DFT-r2SCAN run on CuAl2-type Fe2B, dilute solid solution of ruthenium (remark: it replaces Fe; with a chemical potential of -0.19 eV for the replaced atom) finished: heat of solution from its element = 0.12 eV
DFT-r2SCAN run on TiCuGe [Pnma], dilute Ga solute (remark: it replaces Ge; with a chemical potential of -0.27 eV for the replaced atom) finished: heat of solution from its element = 0.02 eV
DFT-r2SCAN run on HfTi3N4 [Pm-3m], dilute O solute on N's site (remark: with a chemical potential of -2.92 eV for the replaced atom) finished: heat of solution from its element = -4.79 eV
DFT-r2SCAN run on layered perovskite Sr2RuO4 [I4/mmm], dilute Ga solute (remark: it replaces Ru; with a chemical potential of -0.86 eV for the replaced atom) finished: heat of solution from its element = -3.47 eV
DFT-r2SCAN run on TiSb2 (titanium antimonide) [I4/mcm, no. 140], dilute solid solution of calcium (remark: it replaces Ti; with a chemical potential of -1.25 eV for the replaced atom) finished: heat of solution from its element = -0.64 eV
DFT-r2SCAN run on MnGaGe (manganese gallium germanide) [P4/nmm, no. 129], dilute B dopant on a Ge site (remark: with a chemical potential of 0.0 eV for the replaced atom) finished: heat of solution from its element = 1.55 eV
DFT-r2SCAN run on CaBe2Ge2-type SrPd2Sb2, dilute solid solution of gallium (remark: it replaces Sb; with a chemical potential of -0.63 eV for the replaced atom) finished: heat of solution from its element = -0.61 eV
DFT-r2SCAN run on β-Sn [I41/amd, no. 141], dilute solid solution of cobalt (remark: it replaces Sn) finished: heat of solution from its element = 1.33 eV, change of volume = -16.9 Å³ per solute atom, solute moment = 1.0 μB